Computed values

Task: estimate the r2SCAN+rVV10 result for the band of the Si-O stretch of O bonded to Al and Si (mixed with the Al-O stretch of O bonded to Al and Si; one mode per cell) at the reacting site after the step O-SiMe3* + Al2Me6 → O-Al2Me5* + SiMe4 (earlier: SiMe3(NMe2) binds at O-H and loses NMe2 as HNMe2) on hydroxylated α-cristobalite SiO₂(101) (single silanols, 4.9 OH/nm²) (slab model with a cell area of 1.6 nm²) (remark: the product may have lower forms).
Answer: mean internuclear distance r of the bonds taking part in the stretch 1.588 Å, Cartesian IFC between the bonded atoms in the bond direction 32.2 eV/Å² and relative weight of the specified vibration in the band 74 %